{"formula": "ordered In0.75Ga0.25As", "sg": "P3m1", "case": "(11-20) facet, 8.4 Å slab", "xc": "r²SCAN", "surface energy [J/m2]": 0.48}
{"formula": "Y2NiZn", "sg": "Fm-3m", "case": "(110) surface, 7.3 Å film", "xc": "SevenNet-l3i5 (machine-learned potential)", "surface energy [J/m2]": 0.71}
{"formula": "Mg4PdBi", "sg": "C2/c", "case": "(001) facet, 5.3 Å slab", "xc": "PBEsol", "surface energy [J/m2]": 0.81}
{"formula": "Ba5Ca", "sg": "P-62m", "case": "(10-10) facet, 19.1 Å slab", "xc": "PBEsol", "remark": "doubtful: the cells may differ in a second way, such as a distortion that only some of them made, so their differences needn't come from the stated change", "surface energy [J/m2]": 0.40}
{"formula": "Sr2Pd2Al", "sg": "Fdd2", "case": "(100) facet, 5.1 Å slab", "xc": "PBEsol", "surface energy [J/m2]": 0.95}
{"formula": "LaIrO4", "sg": "P21/c", "case": "(001) facet, 7.4 Å slab", "xc": "MACE-MPA-0 (machine-learned potential)", "surface energy [J/m2]": 0.92}
{"formula": "KRh2As2", "sg": "I4/mmm", "case": "(101) surface, 11.4 Å film", "xc": "PBEsol", "surface energy [J/m2]": 1.01}
{"formula": "Sc3PTe", "sg": "P21/m", "case": "(010) surface, 3.9 Å film", "xc": "LDA", "remark": "doubtful: it includes the strain energy of another functional's geometry", "surface energy [J/m2]": 1.30}
{"formula": "Ba2SrS3", "sg": "P-3m1", "case": "(10-10) surface, 11.4 Å film", "xc": "r²SCAN", "surface energy [J/m2]": 1.00}
{"formula": "ReO3", "sg": "P6/mmm", "case": "(10-10) facet, 15.4 Å slab", "xc": "MACE-MPA-0 (machine-learned potential)", "surface energy [J/m2]": 1.19}
{"formula": "U2Fe2Sn", "sg": "P4/mbm", "case": "(100) facet, 7.2 Å slab", "xc": "MACE-MPA-0 (machine-learned potential)", "surface energy [J/m2]": 1.45}
{"formula": "PtB", "sg": "I4/mmm", "case": "(100) surface, 9.5 Å film", "xc": "HISS+SOC", "remark": "doubtful: it includes the strain energy of another functional's geometry", "surface energy [J/m2]": 2.30}
{"formula": "Y3Pd", "sg": "Pnma", "case": "(100) facet, 7.0 Å slab", "xc": "LDA", "remark": "doubtful: it includes the strain energy of another functional's geometry", "surface energy [J/m2]": 1.52}
{"formula": "Pt2Ga2Al", "sg": "P-3m1", "case": "(10-10) facet, 11.0 Å slab", "xc": "r²SCAN", "surface energy [J/m2]": 1.62}
{"formula": "Sr2Ca2Mg", "sg": "I4/mmm", "case": "(110) facet, 11.7 Å slab", "xc": "r²SCAN", "surface energy [J/m2]": 0.46}
{"formula": "YSc4Hf", "sg": "Amm2", "case": "(010) facet, 9.8 Å slab", "xc": "HSE06", "remark": "doubtful: it includes the strain energy of another functional's geometry", "surface energy [J/m2]": 1.22}
{"formula": "Nb2Ru3In", "sg": "P4/mmm", "case": "(110) facet, 9.0 Å slab", "xc": "BEEF-vdW", "remark": "doubtful: it includes the strain energy of another functional's geometry", "surface energy [J/m2]": 1.74}
{"formula": "Rh2Si", "sg": "Pnma", "case": "(100) surface, 10.7 Å film", "xc": "r²SCAN", "surface energy [J/m2]": 2.34}
{"formula": "La6InSn2", "sg": "P-62m", "case": "(10-10) surface, 22.6 Å film", "xc": "SG4", "remark": "doubtful: it includes the strain energy of another functional's geometry", "surface energy [J/m2]": 0.94}
{"formula": "LaPdAuIn", "sg": "R3m", "case": "(11-20) facet, 4.7 Å slab", "xc": "HSE06", "remark": "doubtful: it includes the strain energy of another functional's geometry", "surface energy [J/m2]": 0.87}
{"formula": "Sr4IrAu", "sg": "P4/mmm", "case": "(101) facet, 12.7 Å slab", "xc": "LDA", "remark": "doubtful: it includes the strain energy of another functional's geometry", "surface energy [J/m2]": 0.76}
{"formula": "CoPS", "sg": "P21/c", "case": "(010) facet, 8.0 Å slab", "xc": "PBEsol", "surface energy [J/m2]": 1.69}
{"formula": "Ag2HgSiS3Te", "sg": "Cm", "case": "(010) facet, 11.9 Å slab", "xc": "PET-MAD-S 1.6 (machine-learned potential)", "surface energy [J/m2]": 0.27}
{"formula": "TiCoAl2", "sg": "R-3m", "case": "(11-20) facet, 4.1 Å slab", "xc": "PBEsol", "surface energy [J/m2]": 1.83}
{"formula": "Ta3Mo4", "sg": "R-3m", "case": "(0001) facet, 19.5 Å slab", "xc": "HSE06", "remark": "doubtful: it includes the strain energy of another functional's geometry", "surface energy [J/m2]": 3.87}
{"formula": "TiSiSb", "sg": "P4/nmm", "case": "(100) surface, 5.4 Å film", "xc": "SOGGA", "remark": "doubtful: it includes the strain energy of another functional's geometry", "surface energy [J/m2]": 1.84}
{"formula": "InAlPSb", "sg": "Cc", "case": "(010) facet, 8.5 Å slab", "xc": "HSE06", "surface energy [J/m2]": 0.61}
{"formula": "Zr2NiCu", "sg": "P21/m", "case": "(010) facet, 6.2 Å slab", "xc": "PBEsol", "surface energy [J/m2]": 2.03}
{"formula": "Ta2Al3", "sg": "Fdd2", "case": "(100) facet, 6.8 Å slab", "xc": "LDA", "remark": "doubtful: it includes the strain energy of another functional's geometry", "surface energy [J/m2]": 1.89}
{"formula": "Ba2ZnBi2", "sg": "Cmc21", "case": "(100) facet, 9.7 Å slab", "xc": "LDA (VWN)", "remark": "doubtful: it includes the strain energy of another functional's geometry", "surface energy [J/m2]": 0.66}
{"formula": "FeCo2", "sg": "C2/m", "case": "(110) facet, 13.6 Å slab", "xc": "HSE06", "remark": "doubtful: it includes the strain energy of another functional's geometry", "surface energy [J/m2]": 2.54}
{"formula": "Mo3Co3Al2", "sg": "R32", "case": "(10-10) facet, 8.0 Å slab", "xc": "optB88-vdW", "remark": "doubtful: it includes the strain energy of another functional's geometry", "surface energy [J/m2]": 2.36}